Calculated properties

The reaction Al(C2H5)* + F* + C2H6(g) → Al(C2H5)2* + HF(g) at a top Al atom (originally bonded to 3 F and 3 O) on fluorinated α-Al2O3(0001), with 10.2 F per nm² (in a rebuilt form of the surface, 1.37 nm² cell) was studied in ωB97M-V//r2SCAN+rVV10 (remark: not checked against measurements; a state may be metastable; the starting site has a lower form; the surface has many rebuilt forms, and lower ones may exist), where its ΔE$_{uptake}$ of the ligand equals 2.97 eV.
The reaction Hf(acac)2* + F* + Sn(acac)2(g) → Hf(acac)3* + SnF(acac)(g) at a top Hf atom (originally bonded to 5 F and 1 O) on am-HfO$_2$ with 6.7 F per nm² of surface (surface unit cell of 1.19 nm²) was studied in ωB97M-V//r2SCAN+rVV10 (remark: not checked against measurements; a state may be metastable; crowded by its periodic images; one patch of a glass that a learned potential made; the surface is metastable, as it has a lower form), where its ΔE$_{uptake}$ of the ligand equals -0.46 eV.
The reaction AlCl* + F* + HCl(g) → AlCl2* + HF(g) at the added Al atom (originally bonded to 5 F) on alpha-AlF$_3$ (01-12) slab with one surplus AlF$_3$ formula unit on the surface (surface unit cell of 1.92 nm²) was studied in ωB97M-V//r2SCAN+rVV10 (remark: not checked against measurements; a state may be metastable), where its ΔE$_{uptake}$ of the ligand equals 0.41 eV.